- LiMg2Ni [Fm-3m, cubic]: HSE12s second-order elastic constant C44 36.83 GPa, Poisson's ratio from the Hill-averaged bulk and shear moduli 0.279, polycrystalline longitudinal elastic wave velocity vl 5.534 km/s, shear sound speed (polycrystalline) 3.066 km/s, Debye temperature (elastic) 405.2 K
- CdS5Se3Zn7 [P3m1, trigonal]: Stillinger-Weber (force field) second-order elastic constant C44 33.53 GPa, Poisson's ratio from the Hill-averaged bulk and shear moduli 0.311, polycrystalline longitudinal elastic wave velocity vl 5.206 km/s, shear sound speed (polycrystalline) 2.725 km/s, Debye temperature (elastic) 325.9 K
- B2GaO6Sr [R-3, rhombohedral]: MACE-MPA-0 (machine-learned potential) second-order elastic constant C44 29.90 GPa, Poisson's ratio from the Hill-averaged bulk and shear moduli 0.348, polycrystalline longitudinal elastic wave velocity vl 6.261 km/s, shear sound speed (polycrystalline) 3.025 km/s, Debye temperature (elastic) 443.4 K
- VIr4Co3 [I4/mmm]: PET-OMat-S (machine-learned potential) second-order elastic constant C44 198.6 GPa, Poisson's ratio from the Hill-averaged bulk and shear moduli 0.231, polycrystalline longitudinal elastic wave velocity vl 5.256 km/s, shear sound speed (polycrystalline) 3.111 km/s, Debye temperature (elastic) 437.9 K
- Br6PbSbTl [P312, trigonal]: PET-OMAD-S (machine-learned potential) second-order elastic constant C44 5.65 GPa, Poisson's ratio from the Hill-averaged bulk and shear moduli 0.381, polycrystalline longitudinal elastic wave velocity vl 1.949 km/s, shear sound speed (polycrystalline) 0.855 km/s, Debye temperature (elastic) 86.12 K
- ordered Sn0.125Si0.875 [P-4m2, tetragonal]: GFN1-xTB (tight binding) second-order elastic constant C44 44.95 GPa, Poisson's ratio from the Hill-averaged bulk and shear moduli 0.296, calculated Vickers hardness (empirical relation) 5.817 GPa, polycrystalline longitudinal elastic wave velocity vl 6.840 km/s, shear sound speed (polycrystalline) 3.682 km/s, Debye temperature (elastic) 430.1 K
- NiPt2Rh3 [P3m1, trigonal]: SevenNet-l3i5 (machine-learned potential) (remark: not the ground state) second-order elastic constant C44 55.25 GPa, Poisson's ratio from the Hill-averaged bulk and shear moduli 0.377, polycrystalline longitudinal elastic wave velocity vl 4.721 km/s, shear sound speed (polycrystalline) 2.097 km/s, Debye temperature (elastic) 290.7 K
- Cr4Ta3 [I4/mmm, tetragonal], fixed Ta3Nb4 cell: r2SCAN (remark: doubtful) second-order elastic constant C44 28.34 GPa, Poisson's ratio from the Hill-averaged bulk and shear moduli -0.084, polycrystalline longitudinal elastic wave velocity vl 2.378 km/s, shear sound speed (polycrystalline) 1.745 km/s, Debye temperature (elastic) 213.5 K